Computed values

## H/Si0.5Ge0.5(100)-(2×1) with two H per dimer, one on each atom, C atom (in C5H11O2; bonded to 4 C) of reacted tBuCOOH (turned into C5H11O2 (with H from the slab, on Si)), surface concentration Γ = 0.82 nm⁻²
PBEsol ΔSCF on r2SCAN+rVV10 geometries results
remark: not checked against measurements; one random arrangement of the alloy; other products may be lower
core-level C 1s binding-energy shift (relative to C bonded to 4 C in gaseous tBuCOOH): -1.39 eV